compound, space group, case, theory, result
rhombohedral TcFe₁₂, R3̄, (415̄0) slab, r2SCAN, surface formation energy 2.6 J/m2
rhombohedral BiGaO₃, R3c, -, HSE06, calculated band gap 4.3 eV